Simulation summary

Within r2SCAN with HSE06 band edges, V on Ca's site in Ca2SiS4 (space group Pnma) (site 4c at 0.23 0.25 0.48) is found to have a number of unpaired electrons (q = +2) of 1, a number of unpaired electrons (q = +1) of 2, a number of unpaired electrons (q = 0) of 3 and a number of unpaired electrons (q = -1) of 4.
Within PBE0, a vacancy of Si next to interstitial H in Si2N2O (space group Cmc21) (remark: the host may rearrange around v_Si–H_i(0); the host may rearrange around v_Si–H_i(-1); v_Si–H_i(0) may not be converged) is found to have a metastable transition level ε(0/1-) measured from the VBM of 2.38 eV.